Computed values

* silicon dioxide (SiO₂) [Cc], +1.5% biaxial strain in the (001) plane, other dimensions held: r²SCAN (remark: doubtful) hole effective mass (harmonic mean over directions) 2.115 m_e
* CuSc₃SiSe₇ [P6₃]: GGA-PBEsol hole effective mass (harmonic mean over directions) 0.521 m_e
* Li₄Rb₃KTe₄ [P-1]: r²SCAN (remark: doubtful) hole effective mass (harmonic mean over directions) 0.857 m_e
* ZnPbTe₂ [R3m], -1% biaxial strain in the (0001) plane: rVV10 hole effective mass (harmonic mean over directions) 0.351 m_e, energy difference ΔE with respect to the unstrained lattice 1.351 meV atom⁻¹, average in-plane normal stress (+ tensile, − compressive) -0.613 GPa
* PbMgPF [P4/nmm]: r2SCAN+rVV10 hole effective mass (harmonic mean over directions) 5.525 m_e, second-order elastic constant C11 119.2 GPa, second-order elastic constant C12 34.57 GPa, second-order elastic constant C13 41.56 GPa, second-order elastic constant C33 76.09 GPa
* C₃H₉ClSi [P2₁/m], at 4 GPa: rVV10 hole effective mass (harmonic mean over directions) 1.412 m_e
* β-Al2TiO5 [Cmcm], +2% uniaxial strain along [001], other dimensions held: TASK hole effective mass (harmonic mean over directions) 1.132 m_e
* ZrLuSbO₆ [P312]: vdW-DF-C09 (remark: doubtful) hole effective mass (harmonic mean over directions) 1.321 m_e
* InK₃H₂F₄ [C2/m]: r²SCAN (remark: doubtful) hole effective mass (harmonic mean over directions) 2.722 m_e
* Au₂Rb₂SeS₅ [C2]: BLYP hole effective mass (harmonic mean over directions) 1.551 m_e
* CuKSe [P4/nmm]: HLE17 (remark: doubtful) hole effective mass (harmonic mean over directions) 0.803 m_e
* Mg₇S₅Se₂ [R-3m], -0.8% biaxial strain in the (0001) plane: r²SCAN hole effective mass (harmonic mean over directions) 0.549 m_e, energy difference ΔE with respect to the unstrained lattice 1.335 meV atom⁻¹, average in-plane normal stress (+ tensile, − compressive) -1.416 GPa
* methane (CH₄) [I-43m], at 1 GPa: rVV10 (remark: doubtful: two programs disagree under rVV10) hole effective mass (harmonic mean over directions) 1.594 m_e
* Mg₄SSe₃ [Pmm2]: TASK (remark: doubtful) hole effective mass (harmonic mean over directions) 0.993 m_e
* Zr₂Sn₂S₇Se [P3m1]: GGA-PBEsol hole effective mass (harmonic mean over directions) 0.294 m_e
* BaCrPO6 [P312]: r²SCAN hole effective mass (harmonic mean over directions) 1.629 m_e, arithmetic mean of the Voigt and Reuss shear moduli 51.26 GPa, VRH Young's modulus 135.4 GPa, second-order elastic constant C11 266.2 GPa, second-order elastic constant C12 132.5 GPa, second-order elastic constant C13 60.93 GPa